First-principles data

According to revTPSS, CoPS (space group Pmn21) (-2% uniaxial strain along [100]) has a volume of 13.1 A^3/atom. At the HSE03 level, Al₅AgCu₄ (space group P4/mmm) shows a theoretical E_gap of 0.00 eV.